With RPBE + transition-state theory with r2SCAN vibrations, we obtain for cubic CoSi (#198) (0.2 at.% excess Co) (remark: the same calculation in r2SCAN missed its lab check on diffusion in compounds; a lower path may exist) an activation energy for net-transport (not tracer) diffusion of Co at 300 °C of 1.84 eV, a log10 of the mass-transport (non-tracer) diffusion coefficient of Co in cm²/s at 100 °C of -30.3, a log10 of the mass-transport (non-tracer) diffusion coefficient of Co in cm²/s at 300 °C of -21.6 and a log10 of the mass-transport (non-tracer) diffusion coefficient of Co in cm²/s at 400 °C of -19.2.